a-InGaZnO4 obtained at a quenching rate of 3 K ps⁻¹, O atom (neighbours Ga at 1.82 Å (which has 4 O), Ga at 1.83 Å (4 O), Zn at 2.00 Å (4 O)), quenched, defect-free, sample ID 7
functional: r²SCAN
remark: not checked against measurements; a learned potential made the glass
O 1s binding energy shift in the initial-state approximation, relative to the O mean in the pristine film: 0.32 eV